Task: estimate the r2SCAN result for tetragonal Yb2Ni4SnPb (P4/mmm).
Answer: density 10.88 g/cc, mean nearest-neighbor separation 2.695 Å, avg. distance from Sn to its 8 NNs 2.616 Å and avg. distance from Pb to its 8 NNs 2.782 Å

Q: What does rVV10 give for the point defect v_{S}× (site 6 of 8) in trigonal HfTi2SnS8 (P3m1) (36-atom cell)?
A: The mean outward relaxation of the nearest neighbours around the defect is 0.362 Å and the largest displacement of a host atom is 0.387 Å.

Task: estimate the Stillinger-Weber (force field) result for orthorhombic Zn2Cd2SSeTe2 (Amm2).
Answer: shear modulus (VRH average) 27.11 GPa, isotropic Young's modulus in the Voigt–Reuss–Hill (VRH) scheme 70.61 GPa, frequency of the highest optical mode at Γ in the computed cell 407.6 1/cm, mixing energy relative to Cd4SSeTe2 and Zn4SSeTe2 in the Amm2 structure 11.83 meV/atom, VRH Poisson's ratio 0.302 and longitudinal sound speed in the polycrystalline material 4.168 km/s

Task: estimate the HSE06 result for a tetragonal ScHfN2(1 1 0) slab (P4/mmm) (11.2 Å film) (remark: doubtful: it includes the strain energy of another functional's geometry).
Answer: specific surface energy 1.6 J/m²

Q: What does PBEsol give for a tetragonal MnNiCu2(1 0 0) slab (I4/mmm) (5.3 Å film)?
A: The specific surface energy is 2.2 J/m².

Task: estimate the optPBE-vdW result for rhombohedral ScPdCuNi3 (R3m).
Answer: average volume per atom 13 Å³ per atom

Task: estimate the PBEsol result for the point defect Ni_{Fe}× (next to 3 Co, 4 Fe and 1 Ni) in rhombohedral Fe6CoNi (R-3m) (32-atom cell).
Answer: DOS near E_F (about ±0.4 eV) 0.978 states/eV per atom, spin polarization P close to the Fermi level -30.52 %, total magnetic moment per cell 68.28 μB and highest spin magnetic moment among all atomic sites 2.648 μB

Q: What does r2SCAN give for the point defect H_{i}× in tetragonal Ba2Ca4Bi3F2 (I4/mmm) (33-atom cell)?
A: The DOS near E_F (about ±0.4 eV) is 0.429 states/eV per atom.

Task: estimate the r2SCAN+SOC result for tetragonal Sr2MgIr4Sb3 (P-4m2).
Answer: DOS near E_F (about ±0.4 eV) 0.482 states/eV per atom

Q: What does PBEsol give for a monoclinic Ag8In3(1 1 0) slab (C2/m) (7.4 Å film) (remark: doubtful)?
A: The DOS near E_F (about ±0.2 eV) is 0.376 states/eV per atom.

Q: What does r2SCAN give for a tetragonal PdCuZnAl(1 1 0) slab (P4mm) (6.4 Å film)?
A: The theoretical band-gap energy is 0.0 eV.

Task: estimate the HSEsol result for BaPdAg2 (R-3m).
Answer: theoretical band-gap energy 0.0 eV

Q: What does HSE06 give for the (101) surface of Ba2La4Sb3O2 (I4/mmm) (4.8 Å film)?
A: The theoretical band-gap energy is 0.0 eV.

Q: What does PBEsol give for the point defect v_{Cu}× in hexagonal Ca2Cu3Ge (P63/mmc) (36-atom cell)?
A: The DOS near E_F (about ±0.4 eV) is 0.398 states/eV per atom.

Q: What does rev-vdW-DF2 give for SiSSe (P21/c)?
A: The average volume per atom is 25 Å³ per atom.

Task: estimate the PET-OMat-S (machine-learned potential) result for an orthorhombic MnCo2Ga8(1 1 0) slab (Cmmm) (12.8 Å film).
Answer: specific surface energy 1.0 J/m²